Calculated properties

According to HSE06, a Zn_Al center (next to 6 Ni) in Al9Cu2Ni2Pt2 [P-3m1] (1 out of 27) has a substitution energy E_sub of 0.86 eV. At the PBEsol level, an O_N center in pyrite-type GeN2 (1 out of 16) shows a substitution energy E_sub of -0.50 eV. According to HSE06, a Ge_O center (next to 2 Mg and 2 Mo) in Mo3Mg2O8 [P63mc] (1 out of 16) (remark: doubtful: the cell's symmetry or starting geometry may have kept it from a lower structure) has a substitution energy E_sub of 6.26 eV. According to PBEsol, a Zn_In center in InSc2Mg [Cmcm] (1 out of 12) has a substitution energy E_sub of 0.64 eV. At the PBEsol level, a S_As center (site 1 of 2) in ordered InP0.75As0.25 [P3m1] (1 out of 6) shows a substitution energy E_sub of -0.06 eV. According to r²SCAN+rVV10, In substituting for Si (site 2 of 3) in Sn3Si5Ge8 [I-4] (1 in 10) has a substitution energy E_sub of 0.45 eV. According to HSE06, S substituting for O (next to 2 Ca and 2 Sn) in Ca3Sn2O7 [Cmc21] (1 in 14) has a substitution energy E_sub of 3.31 eV. According to PBEsol, a Ca_Mg center in Bi2FeMgO6 [R3] (1 out of 4) has a substitution energy E_sub of 0.70 eV. At the PET-OMat-S (machine-learned potential) level, a Se_As center in K2SiAs2 [Ibam] (1 out of 12) shows a substitution energy E_sub of -0.53 eV. At the MS0 level, P substituting for C (next to 4 Hf and 2 Zr) in HfZr2C3 [I4/mmm] (1 in 15) (remark: doubtful: it includes the strain energy of another functional's geometry) shows a substitution energy E_sub of 0.02 eV. According to AM05, a S_C center (site 1 of 2) in Si6C [R3m] (1 out of 8) (remark: doubtful: it includes the strain energy of another functional's geometry) has a substitution energy E_sub of -2.58 eV. According to MACE-MPA-0 (machine-learned potential), an Au_Pt center (next to 8 Pt and 4 V) in Pt6VTi [P4/mmm] (1 out of 24) has a substitution energy E_sub of 0.94 eV.